Computed values

| Crystal | Functional | Second reactant's reacting Ge–H bond length [Å] | BO_Mayer(Ge–H) of the reacting bond in reactant 2 | Hirshfeld charge of the germanium atom in the second reactant [e] |
|---|---|---|---|---|
| gas-phase oxidative addition of GeH₄ to RhCl₃ to form RhH(GeH₃)Cl₃ | ωB97X-D3(BJ) | 1.53 | 0.96 | 0.24 |